DFT results

r2SCAN+rVV10 run on Fe-doped wurtzite AlN with Fe on 16.7% of cation sites, stress-free, one quasi-random Al40Fe8N48 cell (remark: an electronic state is unsure) finished: static permittivity perpendicular to c (at fixed strain) = 8.78, static permittivity along c (at fixed strain) = 10.40
r2SCAN+rVV10 run on magnesium- and molybdenum-codoped wurtzite GaN, with 25% and 8.33% of cation sites occupied, respectively, stress-free, one quasi-random Ga32Mg12Mo4N48 cell (remark: not checked against measurements; the gap is narrow, which makes responses unsure) finished: static permittivity perpendicular to c (at fixed strain) = 11.96, static permittivity along c (at fixed strain) = 13.27
LDA run on magnesium- and vanadium-codoped wurtzite AlN, with 25% and 12.5% of cation sites occupied, respectively, stress-free, one quasi-random Al30Mg12V6N48 cell (remark: the gap is narrow, which makes responses unsure) finished: static permittivity perpendicular to c (at fixed strain) = 10.65, static permittivity along c (at fixed strain) = 13.85
r2SCAN run on strontium- and zirconium-codoped wurtzite AlN, with 8.33% and 8.33% of cation sites occupied, respectively, stress-free, one quasi-random Al40Sr4Zr4N48 cell finished: static permittivity perpendicular to c (at fixed strain) = 9.42, static permittivity along c (at fixed strain) = 11.85
r2SCAN run on Sc-doped wurtzite AlN with Sc on 50% of cation sites, (0001) film at -1% biaxial strain, one quasi-random Al24Sc24N48 cell (remark: not checked against measurements) finished: static permittivity perpendicular to c (at fixed strain) = 10.11, static permittivity along c (at fixed strain) = 15.24
r2SCAN+rVV10 run on Hf-substituted wurtzite Al0.75Sc0.25N (cation-site fraction 6.25%) with compensating cation vacancies (cation-site fraction 2.08%), (0001) film at +1% biaxial strain, one quasi-random Al32Sc12Hf3N48 cell (remark: not checked against measurements) finished: static permittivity perpendicular to c (at fixed strain) = 9.59, static permittivity along c (at fixed strain) = 15.57
r2SCAN+rVV10 run on wurtzite GaN with Sc on 50% of the cation sites, stress-free, one quasi-random Ga24Sc24N48 cell (remark: not checked against measurements) finished: static permittivity perpendicular to c (at fixed strain) = 11.09, static permittivity along c (at fixed strain) = 15.60
PBEsol run on magnesium- and tin-codoped wurtzite AlN, with 4.17% and 4.17% of cation sites occupied, respectively, stress-free, one quasi-random Al44Mg2Sn2N48 cell finished: static permittivity perpendicular to c (at fixed strain) = 8.47, static permittivity along c (at fixed strain) = 10.09
r2SCAN run on magnesium- and zirconium-codoped wurtzite AlN, with 16.7% and 16.7% of cation sites occupied, respectively, stress-free, one quasi-random Al32Mg8Zr8N48 cell finished: static permittivity perpendicular to c (at fixed strain) = 9.47, static permittivity along c (at fixed strain) = 12.78
r2SCAN+rVV10 run on Mg-doped wurtzite ZnO with Mg on 25% of cation sites, filling adjacent (0001) planes one after another, stress-free, Zn36Mg12O48 cell (remark: not checked against measurements) finished: static permittivity perpendicular to c (at fixed strain) = 7.77, static permittivity along c (at fixed strain) = 8.32
LDA run on hexagonal wurtzite Zn0.67Mg0.33O with 2.08% anion-site Se doping, stress-free, one quasi-random Zn32Mg16O47Se cell (remark: not checked against measurements) finished: static permittivity perpendicular to c (at fixed strain) = 7.76, static permittivity along c (at fixed strain) = 8.79
r2SCAN run on wurtzite GaN with Ca on 8.33% of the cation sites and Si on 8.33% of the cation sites, (0001) film at -2% biaxial strain, one quasi-random Ga40Ca4Si4N48 cell (remark: not checked against measurements) finished: static permittivity perpendicular to c (at fixed strain) = 9.60, static permittivity along c (at fixed strain) = 10.98
r2SCAN run on In-doped wurtzite AlN with In on 33.3% of cation sites, (0001) film at -3% biaxial strain, one quasi-random Al32In16N48 cell (remark: not checked against measurements) finished: static permittivity perpendicular to c (at fixed strain) = 8.63, static permittivity along c (at fixed strain) = 9.97
r2SCAN run on beryllium- and hafnium-codoped wurtzite AlN, with 4.17% and 4.17% of cation sites occupied, respectively, stress-free, one quasi-random Al44Be2Hf2N48 cell finished: static permittivity perpendicular to c (at fixed strain) = 8.22, static permittivity along c (at fixed strain) = 9.86
PBEsol run on wurtzite AlN with Li on 4.17% of the cation sites and Si on 8.33% of the cation sites, stress-free, one quasi-random Al42Si4Li2N48 cell finished: static permittivity perpendicular to c (at fixed strain) = 8.42, static permittivity along c (at fixed strain) = 10.01
PBEsol run on calcium- and hafnium-codoped wurtzite AlN, with 16.7% and 16.7% of cation sites occupied, respectively, (0001) film at -3% biaxial strain, one quasi-random Al32Ca8Hf8N48 cell (remark: not checked against measurements) finished: static permittivity perpendicular to c (at fixed strain) = 10.21, static permittivity along c (at fixed strain) = 11.96
PBEsol run on calcium- and silicon-codoped wurtzite AlN, with 16.7% and 16.7% of cation sites occupied, respectively, (0001) film at -3% biaxial strain, one quasi-random Al32Ca8Si8N48 cell (remark: not checked against measurements) finished: static permittivity perpendicular to c (at fixed strain) = 9.28, static permittivity along c (at fixed strain) = 11.34
PBEsol run on Mg-doped wurtzite ZnO with Mg on 33.3% of cation sites, (0001) film at +2% biaxial strain, one quasi-random Zn32Mg16O48 cell (remark: not checked against measurements) finished: static permittivity perpendicular to c (at fixed strain) = 8.31, static permittivity along c (at fixed strain) = 9.76
r2SCAN run on wurtzite AlN with Ca on 8.33% of the cation sites and Ti on 8.33% of the cation sites, (0001) film at -3% biaxial strain, one quasi-random Al40Ca4Ti4N48 cell (remark: not checked against measurements) finished: static permittivity perpendicular to c (at fixed strain) = 8.66, static permittivity along c (at fixed strain) = 10.85
LDA run on lithium- and silicon-codoped wurtzite AlN, with 12.5% and 25% of cation sites occupied, respectively, stress-free, one quasi-random Al30Si12Li6N48 cell finished: static permittivity perpendicular to c (at fixed strain) = 8.57, static permittivity along c (at fixed strain) = 10.28
r2SCAN run on Gd-doped wurtzite Ga0.75Sc0.25N with Gd on 4.17% of cation sites, stress-free, one quasi-random Ga34Sc12Gd2N48 cell (remark: not checked against measurements) finished: static permittivity perpendicular to c (at fixed strain) = 10.79, static permittivity along c (at fixed strain) = 13.16
PBEsol run on Hf-substituted wurtzite Zn0.67Mg0.33O (cation-site fraction 2.08%) with compensating cation vacancies (cation-site fraction 2.08%), stress-free, one quasi-random Zn30Mg16HfO48 cell (remark: not checked against measurements) finished: static permittivity perpendicular to c (at fixed strain) = 8.05, static permittivity along c (at fixed strain) = 10.44
r2SCAN+rVV10 run on Sc-doped wurtzite AlN with Sc on 41.7% of cation sites, (0001) film at -2% biaxial strain, one quasi-random Al28Sc20N48 cell (remark: not checked against measurements) finished: static permittivity perpendicular to c (at fixed strain) = 9.60, static permittivity along c (at fixed strain) = 12.31
r2SCAN run on wurtzite GaN with Li on 12.5% of the cation sites and Si on 25% of the cation sites, stress-free, one quasi-random Ga30Si12Li6N48 cell (remark: not checked against measurements) finished: static permittivity perpendicular to c (at fixed strain) = 9.60, static permittivity along c (at fixed strain) = 10.56